First-principles data

Fm-3m LaSe(100) on I4/mmm Ba2ZnN2(001) by r²SCAN+rVV10 (remark: this method failed a lab check: work of separation) → work of separation 1.80 J/m²
F-43m ZnS(110) on Cmcm Ta3N5(001), fit 3 by r²SCAN+rVV10 → work of separation 0.770 J/m², shortest distance across 1.98 Å, interface dipole 0.675 eV
Pm-3m ZrIr3 (100)/Fm-3m SrO (100) interface by r²SCAN+rVV10 (remark: this method failed a lab check: work of separation) → work of separation 1.43 J/m²
I41/amd Sn (100)/I4/mmm NbGa3 (101) interface by r²SCAN+rVV10 → work of separation 1.79 J/m², shortest distance across 2.60 Å, contact potential -0.452 eV
Im-3m Li(110) on P63mc MoN(11-20), fit 4 by r²SCAN+rVV10 → work of separation 2.47 J/m², shortest distance across 1.94 Å, contact potential -0.855 eV
P-3m1 NiTe2 (0001)/C2/c Nb2O5 (100) interface by r²SCAN+rVV10 (remark: this method failed a lab check: work of separation) → work of separation 0.345 J/m²
I4/mmm Ca4As2O (101)/R-3m RbHoS2 (11-20) interface, fit 2 by r²SCAN+rVV10 → work of separation 0.845 J/m², shortest distance across 2.71 Å, interface dipole -0.240 eV
Fm-3m Ir (111)/R-3m SrZrN2 (10-14) interface by r²SCAN+rVV10 (remark: this method failed a lab check: work of separation) → work of separation 1.88 J/m²
AgMg (110) on top of MoC (10−10) by r²SCAN+rVV10 → work of separation 2.59 J/m², work of adhesion (at most twice the metal's surface energy) 2.18 J/m², contact angle 0 degrees, spacing 1.95 Å
P-3m1 CaMg2N2(0001) on I41/amd LuVO4(100) by r²SCAN+rVV10 → work of separation 0.843 J/m², shortest distance across 1.97 Å, interface dipole -1.37 eV
Fm-3m Ni(100) on P21/c Pd7Se2(001) by r²SCAN+rVV10 → work of separation 3.32 J/m², shortest distance across 2.35 Å, contact potential 0.0886 eV
Fm-3m ScSb (100)/Fm-3m Pd (100) interface by r²SCAN+rVV10 → work of separation 2.93 J/m², shortest distance across 2.51 Å, contact potential -0.845 eV
Fm-3m Co (111)/P63mc GaN (0001)A interface by r²SCAN+rVV10 (remark: this method failed a lab check: work of separation) → work of separation 3.28 J/m²
Cmcm YSi (111)/Pnma Pt2Ge3 (100) interface by r²SCAN+rVV10 → work of separation 2.55 J/m², shortest distance across 2.35 Å, contact potential -0.949 eV
P-3m1 Ho2O2Se(0001) on P63/mmc WSe2(0001) by r²SCAN+rVV10 → work of separation 0.374 J/m², shortest distance across 3.19 Å, interface dipole 0.138 eV
Pm-3m HoRh (110)/I4/mcm Ni2B (101) interface, fit 4 by r²SCAN+rVV10 → work of separation 3.56 J/m², shortest distance across 2.20 Å, contact potential -1.28 eV
I41/amd Sn (101)/Pm-3m TbZn (111) interface, fit 4 by r²SCAN+rVV10 → work of separation 2.21 J/m², shortest distance across 2.83 Å, contact potential 1.87 eV
I4/mmm In (101)/P6/mmm FeSn (0001) interface by r²SCAN+rVV10 → work of separation 2.12 J/m², shortest distance across 2.74 Å, contact potential -0.813 eV
Fd-3m Fe3O4(100) on Im-3m V(100) by r²SCAN+rVV10 → work of separation 4.64 J/m², shortest distance across 1.88 Å, contact potential -0.0106 eV
I4/mmm PbF4 (001)/R-3m LiCoO2 (10-14) interface by r²SCAN+rVV10 → work of separation 1.94 J/m², shortest distance across 1.80 Å, interface dipole 3.83 eV
P-3m1 Sc2C(0001) on Im-3m W(111) by r²SCAN+rVV10 → work of separation 3.02 J/m², shortest distance across 2.04 Å, contact potential -0.116 eV
P63/mmc Zr (10-10)/P213 RhSi (100) interface, fit 2 by r²SCAN+rVV10 → work of separation 3.78 J/m², shortest distance across 2.62 Å, contact potential -0.787 eV
Pm-3m ScF3 (110)/I41/amd TiO2 (112) interface by r²SCAN+rVV10 → work of separation 1.44 J/m², shortest distance across 1.95 Å, interface dipole 0.890 eV
Pm-3m YZn (111)/Fm-3m Co (111) interface by r²SCAN+rVV10 → work of separation 3.34 J/m², shortest distance across 2.46 Å, contact potential -1.31 eV
Rh (001) on top of CaTiO3 (001) by r²SCAN+rVV10 (remark: this method failed a lab check: a work of adhesion's change between two substrates) → work of separation 1.59 J/m², work of adhesion (at most twice the metal's surface energy) 1.59 J/m², contact angle 119 degrees
C2/c SrSiO3 (11-1)/Fm-3m K2S (110) interface by r²SCAN+rVV10 → work of separation 0.698 J/m², shortest distance across 2.49 Å, interface dipole 0.968 eV
P6/mmm ZrB2 (0001)/P-3m1 TiSe2 (0001) interface, fit 2 by r²SCAN+rVV10 → work of separation 2.53 J/m², shortest distance across 2.59 Å, contact potential -0.773 eV
I4/mmm Ba4Sb2O (001)/R-3m NaInSe2 (10-14) interface by r²SCAN+rVV10 → work of separation 0.492 J/m², shortest distance across 2.91 Å, interface dipole -0.510 eV
Fm-3m Al (100)/Fm-3m YPo (100) interface by r²SCAN+rVV10 → work of separation 1.08 J/m², shortest distance across 2.96 Å, contact potential 1.04 eV
Fm-3m Na2Te(111) on P63/mmc MoTe2(0001) by r²SCAN+rVV10 → work of separation 0.251 J/m², shortest distance across 3.22 Å, interface dipole -0.316 eV
Pnma ScAlO3 (100)/Fm-3m CaO (100) interface by r²SCAN+rVV10 → work of separation 0.997 J/m², shortest distance across 2.01 Å, interface dipole 1.40 eV
AgMg (110) on top of N-terminated Ta2N (0001) by r²SCAN+rVV10 → work of separation 1.85 J/m², work of adhesion (at most twice the metal's surface energy) 1.85 J/m², contact angle 45.5 degrees, spacing 1.74 Å